Calculated properties

Within optB88-vdW on rev-vdW-DF2 geometries, an ordered monolayer of the thiol C10H5F17S (R-SH → RS* + ½ H2, R = 1H,1H,2H,2H-perfluorodecyl) on clean Pd(111) single-crystal surface (molecular coverage 3.81 nm⁻², 1 per periodic cell) (remark: not checked against measurements; r2SCAN+rVV10's magnetism here may be an artefact) is found to have a reaction energy per molecule (from the uncoated surface and the gas, negative if favourable) of -2.57 eV. the reaction hfac* + N2H4* → Hhfac* + NH2NH* on Rh(100) (Hhfac: hexafluoroacetylacetone (enol), hfac: hexafluoroacetylacetonate) was studied in RPBE//rev-vdW-DF2 (remark: a lower minimum lies just before the saddle), where its activation barrier from the separately adsorbed reactants equals 0.35 eV. An O atom (bonded to 1 In, 2 Ga and 1 Zn; 3.10 Å from the defect) at an O vacancy with one H 2.1 Å away (charge -1; as H on metal; the missing O was bonded to 2 Ga and 1 Zn; the metals nearest to the vacant site are Ga at 1.6 Å, Zn at 1.9 Å, Ga at 1.9 Å, Ga at 2.7 Å and Zn at 3.4 Å) in amorphous multicomponent oxide with In, Ga and Zn cations in a mole ratio of 2:1:1 was studied in LAK on r2SCAN geometries (remark: such values missed their lab check; a learned potential made the glass; it may ionize in a larger cell; metals trap two of the electrons, and in HSE06 such forms are almost never as stable as charge +1), where its quadrupole coupling C_Q of ¹⁷O equals -1.51 MHz. An O atom (bonded to 1 W at 2.10 Å and 2 Hf at 2.13 to 2.17 Å; 2.5 Å from the defect's centre; 2.2 Å into the monoclinic HfO2(010) from the electrode's outer plane) at an O vacancy (3.9 Å into the monoclinic HfO2(010) from the electrode's outer plane) in a stack of monoclinic-phase HfO$_2$(010) capacitor with W(110) electrodes and 5.6 excess O atoms per nm² was studied in PBEsol ΔSCF on r2SCAN geometries (remark: atoms' shifts narrowly missed their lab check; one small model of the interface; includes a wider rearrangement of the stack; the oxide's binding energies are probably too high), where its core-level O 1s binding energy (from the Fermi level, calibrated to one measured line) equals 530.25 eV. Within RPBE ΔSCF on r2SCAN+rVV10 geometries, a surface Cu atom (bonded to 9 Cu, and to N of the adsorbate; 0.2 Å above the adsorbate-free surface's top heavy atom) beside intact adsorbed HNEtMe on uncovered (111) face of copper (adsorption density 1.14 nm⁻²) (remark: its lab check passed, but had no case like this) is found to have a core-level Cu 2p3/2 binding energy (from the Fermi level, calibrated to one measured line) of 932.49 eV and a core-level Cu 2p3/2 binding-energy shift (relative to the substrate's own line) of -0.32 eV. Within HSE06, Y/V co-substituted Pca2₁ HfO$_2$ (Y on 6.25% of cation sites, V on 6.25% of cation sites) (zero external stress, one Hf$_{28}$Y$_2$V$_2$O$_{64}$ SQS supercell, one domain, index 1 for the long axis and 3 for the polar axis, pointing along P relative to fluorite) (remark: not checked against measurements) is found to have an elastic constant C11 of 235 GPa, an elastic constant C22 of 363 GPa, an elastic constant C33 of 378 GPa, an elastic constant C23 of 118 GPa, an elastic constant C13 of 63 GPa and an elastic constant C12 of 86 GPa. Within PBEsol at r2SCAN's lattice, a Sc atom occupying a Zr lattice site next to a N atom occupying an O lattice site in monoclinic O$_2$Zr in P2$_1$/c, no. 14 (charge +1, at a 3-fold site of O, C1 symmetry, local vibrational mode: the only one, mainly a stretch of O-N) (remark: its lab check passed, but had no case like this) is found to have a harmonic wavenumber of 1005 cm-1. gaseous CHI2 (name: diiodomethyl radical) was studied in binary-encounter-Bethe (BEB) theory on Hartree-Fock orbitals with an ωB97M-V threshold (remark: this method missed its lab check), where its peak total electron-impact ionization cross section equals 12.6 Å². a shorted MIM capacitor with a wurtzite AlN(0001) dielectric and Nb(111) electrodes (8 cation planes thick, bcc Nb strained to fit the film, abrupt single-domain model, planes counted from the interface that the polarization points away from) was studied in r2SCAN+rVV10 (remark: not checked against measurements; an electrode reconstructed), where its out-of-plane polar cation-anion offset in cation plane 7 equals 0.59 Å and its out-of-plane polar cation-anion offset in cation plane 8 equals 0.63 Å. Within harmonic transition-state theory on rev-vdW-DF2, the reaction SiH3Cl* → SiH2Cl* + H* on Si-terminated Mo3Si(110) precovered with 8.9 Si per nm² (1.35 nm² cell) (remark: this method missed its lab check on clean surfaces' barriers) is found to have a log10 of the forward rate constant in s⁻¹ (200 °C) of 7.2, a log10 of the forward rate constant in s⁻¹ (300 °C) of 7.9, a log10 of the forward rate constant in s⁻¹ (400 °C) of 8.4, a log10 of the backward rate constant in s⁻¹ (300 °C, per site at unit coverages) of 1.6 and a log10 of the reaction probability per collision from the gas (300 °C) of -3.7. Within harmonic transition-state theory on rev-vdW-DF2, HCOOH(ads) → CHOH(ads) + O(ads) on Ir(111) at a CH$_2$CHCH$_2$ precoverage of 2.9 nm⁻² (supercell area of 1.03 nm²) (remark: this method missed its lab check on clean surfaces' barriers; any barrier to entering the layer is left out) is found to have a log10 of the reaction probability per collision from the gas (300 °C, if the layer doesn't block it) of -7.3. A Zn atom (neighbours O at 2.00, 2.06, 2.08, 2.15 and 2.15 Å; nearest metal Zn at 3.04 Å; 2.56 Å from the defect) at interstitial H (charge +1; as a hydroxyl; nearest metals In at 2.4 Å, In at 2.4 Å, Ga at 2.4 Å, Zn at 2.6 Å and Zn at 3.2 Å) in amorphous multicomponent oxide with In, Ga and Zn cations in a mole ratio of 3:1:2 was studied in r2SCAN (remark: such values missed their lab check; a learned potential made the glass), where its quadrupole coupling C_Q of ⁶⁷Zn equals -8.0 MHz and its field-gradient asymmetry η equals 0.64. cyclo[CH(SiCl$_2$)CHCHCHCH](ads) → cyclo[CH(SiCl)CHCHCHCH](ads) + Cl(ads) on Si-terminated HfSi(210) (axis convention b < c < a) was studied in rev-vdW-DF2, where its Cl-Si distance in the transition state (breaking bond) equals 2.70 Å, its magnitude of the transition state's imaginary frequency (rigid slab) equals 106 cm-1, its net Bader charge on the adsorbate in the transition state equals -0.96 e and its zero-point correction to the forward barrier equals -0.01 eV. Within r2SCAN, an In atom (bonded to 5 O; 3.61 Å from the defect) at an O vacancy (charge 0; the missing O was bonded to 3 Ga; nearest metals Ga at 1.5 Å, Ga at 1.6 Å, Ga at 2.4 Å, In at 3.4 Å and Ga at 3.4 Å) in amorphous In-Ga oxide (In:Ga = 1:1) (remark: such values missed their lab check, which had only other elements; a learned potential made the glass) is found to have a quadrupole coupling C_Q of ¹¹⁵In of -297 MHz and a field-gradient asymmetry η of 0.75. Within HSE06, a Ge atom occupying an Al lattice site in Al$_3$As$_4$In in P$\bar{4}$3m, no. 215 (atomically ordered alloy) (remark: this method missed its lab check on levels) is found to have a zero phonon line (hole capture at charge 0) of 1.69 eV, a relaxation energy (hole capture at charge 0) of 0.22 eV, a mean phonon energy (hole capture at charge 0) of 28 meV, a lower bound on the Huang Rhys factor (hole capture at charge 0) of 7.8, a classical barrier to nonradiative capture (hole capture at charge 0) of 2.48 eV and an emission peak if radiative (hole capture at charge 0) of 1.47 eV. Within r2SCAN, an O atom (bonded to 1 Ga and 3 Zn at 1.82 to 2.13 Å) in a-GaZnO (Ga:Zn = 1:1) (defect-free, melt-quenched sample 6) (remark: such values missed their lab check; a learned potential made the glass) is found to have a quadrupole coupling C_Q of ¹⁷O of 3.12 MHz and a field-gradient asymmetry η of 0.84.